First-principles data

* monoclinic Nb₆C₅(110) slab, film 13.6 angstroms in thickness: SevenNet-0 (machine-learned potential) E_surf 2.28 J m⁻²
* AlGa₂AsSb₂(100) slab in No. 44, film 6.4 angstroms in thickness: WC (remark: doubtful: it includes the strain energy of another functional's geometry) E_surf 0.66 J m⁻²
* ordered Ti₀.₅Zr₀.₅(100) slab in No. 59, film 6.1 angstroms in thickness: PET-MAD-S 1.6 (machine-learned potential) E_surf 1.89 J m⁻²
* ordered Sc₀.₅In₀.₅N(101̄0) slab in No. 166, film 4.7 angstroms in thickness: GGA-PBEsol E_surf 2.47 J m⁻²
* ordered GaP₀.₅As₀.₅(112̄0) slab in No. 156, film 7.9 angstroms in thickness: GGA-PBE E_surf 0.53 J m⁻²
* wurtzite InP(101̄0) slab, film 7.3 angstroms in thickness: PET-OMat-S (machine-learned potential) E_surf 0.50 J m⁻²; vs expt.: InP (F-43m): surface energy = 0.86 J/m² (single crystal, (110) face, indentation bend fracture)
* Ag(110) slab in No. 225, film 8.5 angstroms in thickness: GGA-PBE (remark: doubtful: it includes the strain energy of another functional's geometry) E_surf 0.84 J m⁻²; vs expt.: Ag (Fm-3m): mean surface energy = 1.1 J/m²
* NiCoGeSi(001) slab in No. 11, film 17.6 angstroms in thickness: GGA-PBE (remark: doubtful: it includes the strain energy of another functional's geometry) E_surf 1.66 J m⁻²
* InSc2BN4 in Cm, (010) surface, 3.4 Å film: PET-OMat-S (machine-learned potential) (remark: doubtful: the cells may differ in a second way, such as a distortion that only some of them made, so their differences needn't come from the stated change) E_surf 0.49 J m⁻²
* CsCl-type FeCo(110) slab, film 12.1 angstroms in thickness: LDA (remark: doubtful: it includes the strain energy of another functional's geometry) E_surf 2.79 J m⁻²
* Y₂GdN₃(112̄0) slab in No. 164, film 6.9 angstroms in thickness: GGA-PBEsol E_surf 2.07 J m⁻²
* AlPdLi₂(110) slab in No. 216, film 10.8 angstroms in thickness: GGA-PBE E_surf 0.95 J m⁻²
* Ga₂NbSc(110) slab in No. 123, film 6.1 angstroms in thickness: GGA-PBE (remark: doubtful: it includes the strain energy of another functional's geometry) E_surf 1.17 J m⁻²
* Ru₂YSi₂(100) slab in No. 139, film 4.1 angstroms in thickness: SevenNet-l3i5 (machine-learned potential) E_surf 2.17 J m⁻²
* WC-type NbN(112̄0) slab in No. 187, film 10.3 angstroms in thickness: PET-MAD-S 1.6 (machine-learned potential) E_surf 3.32 J m⁻²
* GaP(112̄0) slab in No. 166, film 5.8 angstroms in thickness: PBE+D3(BJ) E_surf 1.11 J m⁻²; vs expt.: GaP (F-43m): surface energy = 0.94 J/m² ((110) face, fracture energy, fracture experiments)